Computed values

* TaN in P-6m2, free-standing 1.3 nm thick (0001) film, 9 atomic layers, both faces Ta-terminated, with 6.7 N atoms/nm² adsorbed in an ordered layer on the top face: PBEsol on rescaled r2SCAN geometries (remark: this method missed its lab check on elements' work functions) (Φ_top + Φ_bottom)/2 5.40 eV
* NbAs in I41md, free-standing 1.65 nm diameter [100] nanowire, 42 atoms per repeat, as Nb21As21: r²SCAN (remark: this method missed its lab check on elements' work functions; partly reconstructed from the ideal cut; magnetic here, unlike the bulk, perhaps spuriously) work function Φ 4.01 eV
* W2N in I41/amd, free-standing 0.21 nm thick (100) film, 1 atomic layer: RPBE on rescaled r2SCAN geometries (remark: this method missed its lab check on elements' work functions) work function Φ 4.47 eV
* Ru in P6₃/mmc, no. 194, unsupported (112̄0) film with a thickness of 0.68 nm, made, 5 atomic planes, ordered array of 5 N adatoms per nm² on the upper surface: r²SCAN (remark: this method missed its lab check on elements' work functions; magnetic here, unlike the bulk, perhaps spuriously) (Φ_top + Φ_bottom)/2 4.71 eV